Relaxed structures from a DFT study of HBr adsorbed on Al-terminated γ-TiAl(110) precovered with 7.3 Br per nm²

They can include metastable forms and reference structures, such as a clean host or a free molecule. Learned potentials proposed many of the starting structures, and made any amorphous part.

A slab (Al48Br11HTi36), relaxed in rev-vdW-DF2 with the first 48 atoms held:
96
Lattice="12.1905 0 0 -4.0635 11.2331 0 0 0 25" pbc="T T F"
Al 0 1.404 6
Al 4.064 1.404 6
Al 8.127 1.404 6
Al 0 4.212 6
Al 4.064 4.212 6
Al 8.127 4.212 6
Al 0 7.021 6
Al 4.064 7.021 6
Al 8.127 7.021 6
Al 0 9.829 6
Al 4.064 9.829 6
Al 8.127 9.829 6
Ti 2.032 0 7.404
Ti 6.095 0 7.404
Ti 10.159 0 7.404
Ti 2.032 2.808 7.404
Ti 6.095 2.808 7.404
Ti 10.159 2.808 7.404
Ti -2.032 5.617 7.404
Ti 2.032 5.617 7.404
Ti 6.095 5.617 7.404
Ti -2.032 8.425 7.404
Ti 2.032 8.425 7.404
Ti 6.095 8.425 7.404
Al 0 1.404 8.808
Al 4.064 1.404 8.808
Al 8.127 1.404 8.808
Al 0 4.212 8.808
Al 4.064 4.212 8.808
Al 8.127 4.212 8.808
Al 0 7.021 8.808
Al 4.064 7.021 8.808
Al 8.127 7.021 8.808
Al 0 9.829 8.808
Al 4.064 9.829 8.808
Al 8.127 9.829 8.808
Ti 2.032 0 10.212
Ti 6.095 0 10.212
Ti 10.159 0 10.212
Ti 2.032 2.808 10.212
Ti 6.095 2.808 10.212
Ti 10.159 2.808 10.212
Ti -2.032 5.617 10.212
Ti 2.032 5.617 10.212
Ti 6.095 5.617 10.212
Ti -2.032 8.425 10.212
Ti 2.032 8.425 10.212
Ti 6.095 8.425 10.212
Al 8.143 1.407 11.579
Al 8.128 4.227 11.567
Al 0.019 7.034 11.614
Al 4.059 6.989 11.6
Al 8.097 7.078 11.581
Al 4.067 9.823 11.581
Al 0.014 1.424 11.719
Al 4.055 1.365 11.702
Al 0.011 4.206 11.704
Al 4.052 4.169 11.653
Al 0.005 9.825 11.697
Al 8.109 9.861 11.681
Ti 6.184 2.784 12.935
Ti 6.064 5.613 12.919
Ti 10.089 5.74 12.89
Ti 10.123 0.036 13.009
Ti 2.074 5.612 13.002
Ti -2.064 8.443 13.028
Ti 2.123 8.369 13.018
Ti 6.021 8.436 12.987
Ti 2.106 11.196 13.011
Ti 2.097 2.768 13.134
Ti 10.069 2.857 13.056
Ti -2.063 11.196 13.1
Al 0.052 7.07 14.348
Al 8.121 1.432 14.442
Al 8.101 4.252 14.389
Al 7.89 7.057 14.352
Al 4.105 9.822 14.424
Al 4.325 7.019 14.579
Al 4.833 4.203 14.764
Al -0.886 4.318 14.813
Al 7.301 9.787 14.849
Al 4.93 1.377 14.853
Al 11.16 1.455 15.007
Al 1.115 9.755 15.061
Br 2.377 1.284 15.319
Br 2.246 4.444 15.257
Br -2.316 9.421 15.355
Br 7.973 5.681 16.512
Br 8.066 0.133 16.608
Br -0.471 5.814 16.698
Br 5.109 2.876 16.922
Br 4.11 7.015 16.936
Br 0.646 9.661 17.327
Br 11.572 1.684 17.379
Br 7.031 9.431 17.482
H 7.279 10.946 17.618

A slab (Al48Br11HTi36), relaxed in rev-vdW-DF2 with the first 48 atoms held:
96
Lattice="12.1905 0 0 -4.0635 11.2331 0 0 0 25" pbc="T T F"
Al 0 1.404 6
Al 4.064 1.404 6
Al 8.127 1.404 6
Al 0 4.212 6
Al 4.064 4.212 6
Al 8.127 4.212 6
Al 0 7.021 6
Al 4.064 7.021 6
Al 8.127 7.021 6
Al 0 9.829 6
Al 4.064 9.829 6
Al 8.127 9.829 6
Ti 2.032 0 7.404
Ti 6.095 0 7.404
Ti 10.159 0 7.404
Ti 2.032 2.808 7.404
Ti 6.095 2.808 7.404
Ti 10.159 2.808 7.404
Ti -2.032 5.617 7.404
Ti 2.032 5.617 7.404
Ti 6.095 5.617 7.404
Ti -2.032 8.425 7.404
Ti 2.032 8.425 7.404
Ti 6.095 8.425 7.404
Al 0 1.404 8.808
Al 4.064 1.404 8.808
Al 8.127 1.404 8.808
Al 0 4.212 8.808
Al 4.064 4.212 8.808
Al 8.127 4.212 8.808
Al 0 7.021 8.808
Al 4.064 7.021 8.808
Al 8.127 7.021 8.808
Al 0 9.829 8.808
Al 4.064 9.829 8.808
Al 8.127 9.829 8.808
Ti 2.032 0 10.212
Ti 6.095 0 10.212
Ti 10.159 0 10.212
Ti 2.032 2.808 10.212
Ti 6.095 2.808 10.212
Ti 10.159 2.808 10.212
Ti -2.032 5.617 10.212
Ti 2.032 5.617 10.212
Ti 6.095 5.617 10.212
Ti -2.032 8.425 10.212
Ti 2.032 8.425 10.212
Ti 6.095 8.425 10.212
Al 4.064 1.398 11.566
Al 4.066 4.237 11.585
Al 4.051 7.033 11.589
Al 0.02 9.789 11.574
Al 8.117 9.81 11.615
Al 4.04 9.867 11.57
Al 0.017 1.391 11.693
Al 8.123 1.459 11.671
Al 0.005 4.202 11.7
Al 8.118 4.225 11.731
Al 0.016 6.968 11.675
Al 8.122 7.018 11.699
Ti 6.074 0.019 12.909
Ti 10.079 0.002 13.017
Ti 2.151 2.822 12.985
Ti 5.978 2.841 13.046
Ti -1.943 8.4 12.98
Ti 2.054 8.418 12.981
Ti 5.96 8.5 12.964
Ti -1.96 11.139 12.968
Ti 10.207 2.78 13.095
Ti 2.119 5.609 13.089
Ti 10.164 5.587 13.105
Ti 5.975 5.688 13.054
Al 3.925 9.893 14.286
Al 8.221 9.882 14.299
Al 4.062 1.392 14.407
Al 0.19 9.798 14.354
Al 0.604 1.4 14.527
Al 3.994 7.115 14.502
Al 4.078 4.231 14.597
Al 7.214 4.207 14.911
Al 0.752 7.029 14.876
Al 7.057 1.387 14.984
Al 1.113 4.163 15.073
Al 6.862 6.95 15.195
Br -1.914 7.256 15.244
Br 9.762 4.135 15.26
Br 10.475 1.041 15.355
Br -0.253 11.099 16.469
Br 7.577 8.963 16.564
Br 4.025 3.756 16.925
Br 4.146 7.682 17.071
Br 0.392 3.55 17.211
Br 7.221 5.432 17.155
Br 7.487 1.164 17.252
H 2.477 7.522 17.294
Br 0.772 7.387 17.372

A slab (Al48Br11HTi36), relaxed in rev-vdW-DF2 with the first 48 atoms held:
96
Lattice="12.1905 0 0 -4.0635 11.2331 0 0 0 25" pbc="T T F"
Al 0 1.404 6
Al 4.064 1.404 6
Al 8.127 1.404 6
Al 0 4.212 6
Al 4.064 4.212 6
Al 8.127 4.212 6
Al 0 7.021 6
Al 4.064 7.021 6
Al 8.127 7.021 6
Al 0 9.829 6
Al 4.064 9.829 6
Al 8.127 9.829 6
Ti 2.032 0 7.404
Ti 6.095 0 7.404
Ti 10.159 0 7.404
Ti 2.032 2.808 7.404
Ti 6.095 2.808 7.404
Ti 10.159 2.808 7.404
Ti -2.032 5.617 7.404
Ti 2.032 5.617 7.404
Ti 6.095 5.617 7.404
Ti -2.032 8.425 7.404
Ti 2.032 8.425 7.404
Ti 6.095 8.425 7.404
Al 0 1.404 8.808
Al 4.064 1.404 8.808
Al 8.127 1.404 8.808
Al 0 4.212 8.808
Al 4.064 4.212 8.808
Al 8.127 4.212 8.808
Al 0 7.021 8.808
Al 4.064 7.021 8.808
Al 8.127 7.021 8.808
Al 0 9.829 8.808
Al 4.064 9.829 8.808
Al 8.127 9.829 8.808
Ti 2.032 0 10.212
Ti 6.095 0 10.212
Ti 10.159 0 10.212
Ti 2.032 2.808 10.212
Ti 6.095 2.808 10.212
Ti 10.159 2.808 10.212
Ti -2.032 5.617 10.212
Ti 2.032 5.617 10.212
Ti 6.095 5.617 10.212
Ti -2.032 8.425 10.212
Ti 2.032 8.425 10.212
Ti 6.095 8.425 10.212
Al 0 1.351 11.611
Al 4.038 1.425 11.588
Al 8.123 1.413 11.61
Al 0.001 4.202 11.571
Al 0.021 7.018 11.582
Al 0.013 9.845 11.599
Al 4.057 4.248 11.653
Al 8.125 4.202 11.7
Al 4.077 7.048 11.713
Al 8.127 6.996 11.708
Al 4.056 9.832 11.708
Al 8.131 9.793 11.668
Ti 1.943 2.792 12.915
Ti 10.173 0.001 13.009
Ti 6.012 0.088 13.005
Ti 10.233 2.746 12.991
Ti 5.999 2.802 13.004
Ti -1.959 5.559 13.007
Ti 2.011 5.634 12.989
Ti -1.919 8.396 12.956
Ti -2.012 11.209 13.005
Ti 6.085 5.615 13.07
Ti 6.126 8.437 13.114
Ti 1.956 8.459 13.085
Al 8.124 1.457 14.264
Al 3.871 1.394 14.406
Al 0.065 4.178 14.413
Al 0.005 7.008 14.438
Al -0.016 9.852 14.483
Al 0.435 1.385 14.678
Al 3.341 4.207 14.778
Al 8.948 6.979 14.816
Al -3.255 9.803 14.816
Al 3.2 9.951 14.911
Al 9.252 4.118 15.07
Al 3.011 7.033 15.052
Br 5.967 3.951 15.216
Br 6.407 7 15.27
Br 6.238 10.144 15.276
Br -0.015 5.611 16.584
Br 3.365 2.573 16.689
Br -0.189 1.513 16.942
Br 9.026 8.463 16.956
Br -0.042 9.867 17.206
Br 3.383 10.665 17.221
Br 8.774 3.996 17.331
Br 3.51 6.785 17.313
H 1.441 10.278 17.288

A slab (Al48Br11HTi36), relaxed in rev-vdW-DF2 with the first 48 atoms held:
96
Lattice="12.1905 0 0 -4.0635 11.2331 0 0 0 25" pbc="T T F"
Al 0 1.404 6
Al 4.064 1.404 6
Al 8.127 1.404 6
Al 0 4.212 6
Al 4.064 4.212 6
Al 8.127 4.212 6
Al 0 7.021 6
Al 4.064 7.021 6
Al 8.127 7.021 6
Al 0 9.829 6
Al 4.064 9.829 6
Al 8.127 9.829 6
Ti 2.032 0 7.404
Ti 6.095 0 7.404
Ti 10.159 0 7.404
Ti 2.032 2.808 7.404
Ti 6.095 2.808 7.404
Ti 10.159 2.808 7.404
Ti -2.032 5.617 7.404
Ti 2.032 5.617 7.404
Ti 6.095 5.617 7.404
Ti -2.032 8.425 7.404
Ti 2.032 8.425 7.404
Ti 6.095 8.425 7.404
Al 0 1.404 8.808
Al 4.064 1.404 8.808
Al 8.127 1.404 8.808
Al 0 4.212 8.808
Al 4.064 4.212 8.808
Al 8.127 4.212 8.808
Al 0 7.021 8.808
Al 4.064 7.021 8.808
Al 8.127 7.021 8.808
Al 0 9.829 8.808
Al 4.064 9.829 8.808
Al 8.127 9.829 8.808
Ti 2.032 0 10.212
Ti 6.095 0 10.212
Ti 10.159 0 10.212
Ti 2.032 2.808 10.212
Ti 6.095 2.808 10.212
Ti 10.159 2.808 10.212
Ti -2.032 5.617 10.212
Ti 2.032 5.617 10.212
Ti 6.095 5.617 10.212
Ti -2.032 8.425 10.212
Ti 2.032 8.425 10.212
Ti 6.095 8.425 10.212
Al 8.138 1.414 11.573
Al 4.052 4.166 11.646
Al 8.129 4.23 11.573
Al 0.015 7.034 11.628
Al 4.058 6.982 11.594
Al 8.106 7.076 11.587
Al 4.064 9.821 11.577
Al 0.008 1.438 11.699
Al 4.069 1.367 11.679
Al 0.01 4.21 11.707
Al 0.006 9.813 11.702
Al 8.114 9.856 11.671
Ti 6.18 2.78 12.937
Ti 6.053 5.603 12.92
Ti 10.093 5.757 12.897
Ti 10.116 0.058 12.976
Ti 2.084 5.59 13.018
Ti 2.131 8.35 13.014
Ti 6.016 8.421 12.97
Ti -2.053 11.226 13.024
Ti 2.106 11.191 12.999
Ti 2.108 2.75 13.122
Ti 10.066 2.857 13.069
Ti -2.086 8.473 13.147
Al 8.116 1.423 14.443
Al 8.096 4.243 14.399
Al 0.057 7.054 14.367
Al 7.866 7.053 14.366
Al 4.1 9.802 14.425
Al 7.601 9.855 14.504
Al 4.326 7.01 14.586
Al 4.924 1.361 14.845
Al 4.805 4.182 14.763
Al -0.934 4.308 14.855
Al 11.157 1.437 15.021
Al 1.074 9.744 15.023
Br 2.373 1.141 15.284
Br 2.231 4.36 15.261
Br -2.521 9.167 15.696
Br 7.95 5.699 16.488
Br 4.107 11.213 16.565
Br -0.466 5.776 16.727
Br 5.081 2.83 16.911
Br 4.138 7.008 16.936
Br -0.506 1.458 17.311
Br 0.614 9.697 17.29
H 9.751 2.429 18.439
Br 8.578 2.995 19.077

A slab (Al48Br10Ti36), relaxed in rev-vdW-DF2 with the first 48 atoms held:
94
Lattice="12.1905 0 0 -4.0635 11.2331 0 0 0 25" pbc="T T F"
Al 0 1.404 6
Al 4.064 1.404 6
Al 8.127 1.404 6
Al 0 4.212 6
Al 4.064 4.212 6
Al 8.127 4.212 6
Al 0 7.021 6
Al 4.064 7.021 6
Al 8.127 7.021 6
Al 0 9.829 6
Al 4.064 9.829 6
Al 8.127 9.829 6
Ti 2.032 0 7.404
Ti 6.095 0 7.404
Ti 10.159 0 7.404
Ti 2.032 2.808 7.404
Ti 6.095 2.808 7.404
Ti 10.159 2.808 7.404
Ti -2.032 5.617 7.404
Ti 2.032 5.617 7.404
Ti 6.095 5.617 7.404
Ti -2.032 8.425 7.404
Ti 2.032 8.425 7.404
Ti 6.095 8.425 7.404
Al 0 1.404 8.808
Al 4.064 1.404 8.808
Al 8.127 1.404 8.808
Al 0 4.212 8.808
Al 4.064 4.212 8.808
Al 8.127 4.212 8.808
Al 0 7.021 8.808
Al 4.064 7.021 8.808
Al 8.127 7.021 8.808
Al 0 9.829 8.808
Al 4.064 9.829 8.808
Al 8.127 9.829 8.808
Ti 2.032 0 10.212
Ti 6.095 0 10.212
Ti 10.159 0 10.212
Ti 2.032 2.808 10.212
Ti 6.095 2.808 10.212
Ti 10.159 2.808 10.212
Ti -2.032 5.617 10.212
Ti 2.032 5.617 10.212
Ti 6.095 5.617 10.212
Ti -2.032 8.425 10.212
Ti 2.032 8.425 10.212
Ti 6.095 8.425 10.212
Al 8.137 1.412 11.572
Al 4.053 4.167 11.646
Al 8.128 4.231 11.573
Al 0.014 7.034 11.631
Al 4.059 6.983 11.594
Al 8.105 7.078 11.585
Al 4.065 9.82 11.578
Al 0.009 1.437 11.7
Al 4.069 1.367 11.678
Al 0.011 4.212 11.709
Al 0.006 9.811 11.703
Al 8.115 9.856 11.675
Ti 6.178 2.781 12.936
Ti 6.053 5.606 12.924
Ti 10.085 5.761 12.9
Ti 10.115 0.058 12.981
Ti 2.088 5.59 13.017
Ti 2.133 8.35 13.014
Ti 6.019 8.42 12.975
Ti -2.047 11.227 13.023
Ti 2.106 11.19 12.999
Ti 2.107 2.75 13.122
Ti 10.066 2.856 13.058
Ti -2.092 8.472 13.156
Al 8.113 1.424 14.438
Al 8.097 4.24 14.397
Al 7.872 7.04 14.37
Al 0.064 7.061 14.371
Al 4.099 9.806 14.427
Al 7.599 9.858 14.516
Al 4.319 7.01 14.589
Al 4.91 1.359 14.836
Al 4.797 4.177 14.756
Al -0.926 4.297 14.845
Al 11.137 1.443 15.034
Al 1.07 9.749 15.021
Br 2.353 1.134 15.288
Br 2.232 4.358 15.263
Br -2.536 9.157 15.716
Br 7.951 5.643 16.513
Br 8.163 0.004 16.573
Br -0.454 5.811 16.695
Br 5.08 2.816 16.912
Br 4.129 7.022 16.938
Br 11.599 1.614 17.307
Br 0.61 9.703 17.289
